1. monoclinic Ti4Ta2Zn3C3 (C2/c): DFT-r2SCAN resistivity × MFP, worst axis 40.5 ×10⁻¹⁶ Ω m²
2. tetragonal Sc5CoPt2In2 (P4/mbm): DFT-r2SCAN resistivity × MFP, worst axis 27.0 ×10⁻¹⁶ Ω m²
3. tetragonal ScCo5Al4 (P4/mmm): DFT-r2SCAN resistivity × MFP, worst axis 25.8 ×10⁻¹⁶ Ω m²
4. La3Co2Ni4 (C2/m): DFT-r2SCAN resistivity × MFP, worst axis 101 ×10⁻¹⁶ Ω m²